DFT results

unmodified iridium (111), ordered monolayer of the carboxylic acid C7H6O2 (R-COOH → RCOO* + ½ H2, R = phenyl), 4.49 molecules per nm², 2 per cell by optB88-vdW on rev-vdW-DF2 geometries (remark: not checked against measurements; a thicker slab probably binds a little more strongly) -> reaction energy per molecule (from the uncoated surface and the gas, negative if favourable) -1.27 eV